Calculated properties

chalcopyrite AgInSe2 (I-42d) by HSE06 -> calculated widest gap in the density of states around EF 1.018 eV, calculated energy gap between occupied and unoccupied states 1.018 eV; vs measured: band gap = 1.24 eV (chalcopyrite, direct)
O7SrV3 (Pmmn) by HSE06 -> calculated widest gap in the density of states around EF 3.551 eV, calculated energy gap between occupied and unoccupied states 3.551 eV, maximum atom-resolved spin moment 0.788 Bohr magnetons
Mg2Pb4S5Se (Pmm2) by LC-ωPBE -> calculated widest gap in the density of states around EF 5.171 eV, calculated energy gap between occupied and unoccupied states 5.171 eV
HgSe2Te4Zn5 (P3) by HSE06 -> calculated widest gap in the density of states around EF 1.427 eV, calculated energy gap between occupied and unoccupied states 1.427 eV